First-principles data

crystal & case & functional & remark & ⁷¹Ga QCC (C_Q) [MHz] \\
\hline
amorphous InGaZnO4 of low density (5.24 g/cm³) & Ga atom (bonded to 4 O; 3.58 Å from the defect) at an O vacancy holding two H (charge +2; as one H on metal and a hydroxyl; the missing O was bonded to 2 In and 1 Ga; nearest metals Ga at 1.8 Å, In at 2.3 Å, In at 2.4 Å, Ga at 3.2 Å and In at 3.4 Å) & HSE06 on r²SCAN geometries & such values missed their lab check; a learned potential made the glass & 24.4 \\